LiSiNO in Pca21, Ag_Li, 1 in every 8 substituted by DFT-r2SCAN (remark: doubtful: it includes the strain energy of another functional's geometry) => ΔE_sub 4.06 eV
ordered W0.5Mo0.5 in Cmmm, (010) facet, 18.0 Å thick film by DFT-r2SCAN => E_surf 3.29 J m⁻²
ScTaPd6 in P4/mmm, Zr_Sc, 1 in every 4 substituted by PET-OMAD-S (machine-learned potential) => ΔE_sub 0.49 eV
Mn2ZnAl in P4/mmm, (110) facet, 3.8 Å thick film by DFT-PBEsol => work function Φ 4.44 eV
tetragonal PbTiO3 in P4mm, neutral V_Ti, 30-atom supercell by PBE0 => calculated widest band gap in the vicinity of the Fermi level 1.926 eV, calculated energy separation between the highest filled and lowest empty states 1.285 eV
GaGeTe, neutral Ga vacancy in a sheet, 24-atom cell, from the pure elements by DFT-PBE (remark: doubtful: it includes the strain energy of another functional's geometry) => ΔE_f 1.68 eV
ScInGa2Al4P8 in Pm by PET-OMat-S+D3(BJ) (machine-learned potential) => modulus of rigidity (Hill average) 33.40 GPa, Hill-averaged Young's modulus 87.80 GPa, highest Γ-point phonon frequency of the simulation cell 456.8 cm^-1, energy relative to the composition-weighted average of InGaAl2P4 and ScGaAl2P4 in their Pm forms 0.156 meV atom⁻¹, ν_H 0.314, polycrystalline P-wave velocity 6.238 km s⁻¹
orthorhombic PdS2, 2D sheet, 4-layer-thick film by rVV10 => energy of cleavage 0.52 J m⁻²